tetragonal CaHgF4 (P4/mmm, #123)
functional: hybrid DFT (HSE06)
optical absorption threshold at 10 per micron: 5.937 eV
R(589 nm): 4.465 %
refractive index at 589 nm: 1.536
optical extinction coefficient at a wavelength of 589 nm: 0.000
refractive index at 193 nm: 1.779

cubic Rb2CsIrO6 (Fm-3m, #225)
functional: GW (G₀W₀@r2SCAN)
optical absorption threshold at 10 per micron: 3.041 eV
R(589 nm): 18.50 %
refractive index at 589 nm: 2.510
optical extinction coefficient at a wavelength of 589 nm: 0.001
refractive index at 193 nm: 1.534
optical extinction coefficient at a wavelength of 193 nm: 0.005

hexagonal LiSrP (P6_3/mmc, #194)
functional: DFT-PBEsol
optical absorption threshold at 10 per micron: 2.133 eV
R(589 nm): 36.43 %
refractive index at 589 nm: 4.002
optical extinction coefficient at a wavelength of 589 nm: 0.402
refractive index at 193 nm: 1.354
optical extinction coefficient at a wavelength of 193 nm: 2.050

beta-beryllium oxide
functional: DFT-PBEsol
optical absorption threshold at 10 per micron: 7.820 eV
R(589 nm): 7.507 %
refractive index at 589 nm: 1.755
optical extinction coefficient at a wavelength of 589 nm: 0.000
refractive index at 193 nm: 1.952
optical extinction coefficient at a wavelength of 193 nm: 0.000
experimental value: BeO (P63mc): refractive index = 1.724 (at 589 nm)